Simulation summary

Crystal & Space group & System & Method & Result \\
\hline
orthorhombic GaNi$_{4}$Ge & Pmc2$_{1}$, #26 & - & r2SCAN meta-GGA & E$_{form}$ -0.30 eV/atom \\
ScCrN2 & Fd-3m & - & r²SCAN+rVV10 & calculated band-gap energy 1.14 eV \\
rhombohedral ZrSrN$_{2}$ & R-3m, #166 & spin-restricted & r2SCAN meta-GGA & bulk modulus B$_{0}$ 162 GPa \\
trigonal YbLi$_{2}$O$_{2}$ & P-3m1, #164 & - & r2SCAN meta-GGA & calculated band-gap energy 0.25 eV \\
CsLiCl2 & C2/c & - & DFT (PBE) & net spin moment 0.00 μ_B/atom \\
orthorhombic AlCe$_{2}$Si$_{3}$ & Imm2, #44 & - & DFT (PBE) & E$_{form}$ -0.62 eV/atom \\
rhombohedral Co$_{7}$Ta$_{3}$B$_{2}$ & R-3m, #166 & - & DFT (PBE) & bulk modulus B$_{0}$ 264 GPa \\
cubic Co$_{2}$HgO$_{4}$ & Fd-3m, #227 & - & r2SCAN meta-GGA & net spin moment 0.00 μ_B/atom \\